Computed values

MoO2F (Imma) by DFT (r2SCAN) -> absolute reflectance anisotropy between polarizations at 555 nm 65 points
ZnGeN2 (zinc germanium nitride) (I-42d), temperature: 300 by DFT (r2SCAN) -> maximum directional lattice thermal conductivity at 300 K from the Boltzmann transport equation with r2SCAN 69.30 W/mK, r2SCAN-BTE orientationally averaged lattice thermal conductivity at 300 K in the isotopically pure limit 70.06 W/mK, proportion of heat-carrying phonon scattering due to four-phonon interactions in an r2SCAN BTE calculation at 300 K 3.5 %, r2SCAN BTE mean free path Λ_50 at 50% thermal conductivity accumulation at 300 K 319.9 nm, a-axis lattice thermal conductivity at 300 K (r2SCAN, phonon BTE) 61.54 W/mK, κ_ph(300 K) parallel to b from the Peierls–Boltzmann equation at the r²SCAN level 61.54 W/mK
ReB3 (P63/mmc) by DFT (r2SCAN) -> atomic volume 8.3 Å^3/atom
YPS (Pnma) by DFT (r2SCAN) -> maximum directional lattice thermal conductivity at 300 K from the Boltzmann transport equation with r2SCAN 8.73 W/mK
CsPt9AgGeAs2 (Amm2) by DFT (r2SCAN) -> resistivity ρ at 300 K 31.3 μΩ cm
baddeleyite (zirconium dioxide) by DFT (r2SCAN) -> total magnetic moment per atom 0.00 μ_B/atom
Pb2TeF2 (I4/mmm) by r2SCANh -> atomic volume 22.6 Å^3/atom
V3B2 (P4/mbm) by r2SCAN, from the Fermi surface -> mean plasma frequency 4.01 eV
Mg3Si2Te6 (R-3) by r2SCAN+rVV10 -> atomic volume 28.7 Å^3/atom
Ca3Si8P14 (P21/c) by hybrid DFT (HSE06) -> total magnetic moment per atom 0.00 μ_B/atom
GeSiO4 (I-4) by r2SCAN, for one domain at 0 K -> absolute value of the piezoelectric charge constant d_33 along the c axis 0.0 pC/N
SrGeO3 (Pm-3m) by r2SCAN+rVV10 -> total magnetic moment per atom 0.00 μ_B/atom
potassium cadmium titanium selenide K2CdTiSe4 (I-42m) by r2SCANh -> electronic part of the relative permittivity (ε_el) 5.08, lowest zone-center optical phonon frequency 66 1/cm, highest phonon frequency at Γ with the non-analytical term correction 350 1/cm
Mg2GaAlO5 (Ima2) by DFT (r2SCAN) -> total magnetic moment per atom 0.00 μ_B/atom
intermetallic Zr4Nb3Pb (Im-3m) by DFT (r2SCAN) -> total magnetic moment per atom 0.41 μ_B/atom
WBSe3 (P-3m1), temperature: 300 by r2SCAN+rVV10 -> lattice thermal conductivity along the c axis at 300 K (BTE, r2SCAN) 0.99 W/mK
titanium cadmium carbide Ti5Cd4C3 (R-3m) by DFT (PBEsol) -> smallest principal value of the phonon-limited resistivity tensor at 300 K 11.78 μΩ cm, ratio of the resistivity along the least conductive direction to that along the most conductive 4.74, electron-phonon resistivity at 77 K in the Ziman approximation 2.34 μΩ cm, phonon-limited temperature coefficient of resistivity α (300 K) 0.397 % per K, Drude transport lifetime τ_tr at T = 300 K 17.8 fs, DFT-PBEsol intraband plasma frequency 4.14 eV
high-temperature La2WO6 by r2SCAN, Reuss's bound at 300 K -> Reuss bulk modulus K_R at 300 K (r2SCAN) 124.3 GPa
calcium tantalum oxide Ca4Ta6O19 (I23) by hybrid DFT (HSE06) -> theoretical minimum vertical gap between the valence and conduction bands 4.35 eV, theoretical E_g^SOC 4.36 eV, calculated density 6.46 g/cm³, decomposition energy (negative if stable) 103 meV per atom
calcite LuBO3 (R-3c), temperature: 300 by DFT (r2SCAN) -> maximum directional lattice thermal conductivity at 300 K from the Boltzmann transport equation with r2SCAN 9.42 W/mK, r2SCAN-BTE orientationally averaged lattice thermal conductivity at 300 K in the isotopically pure limit 8.99 W/mK, proportion of heat-carrying phonon scattering due to four-phonon interactions in an r2SCAN BTE calculation at 300 K 5.0 %, r2SCAN BTE mean free path Λ_50 at 50% thermal conductivity accumulation at 300 K 51.1 nm, a-axis lattice thermal conductivity at 300 K (r2SCAN, phonon BTE) 8.58 W/mK, κ_ph(300 K) parallel to b from the Peierls–Boltzmann equation at the r²SCAN level 8.58 W/mK
AlSi4C4N (R3m) by r2SCAN+rVV10 (remark: or more) -> largest principal effective mass of holes 50 m₀
(22-1)-oriented Sr2Bi2ZnTi3O12 surface (Cm) by DFT (r2SCAN) -> surface energy 0.95 J/m2
(0001)-oriented intermetallic BaHg5 surface (P6/mmm) by DFT (PBEsol) -> workfunction 3.80 eV
(001)-oriented Cs2Te2S surface (Pnma) by r2SCAN+rVV10 -> surface energy 0.26 J/m2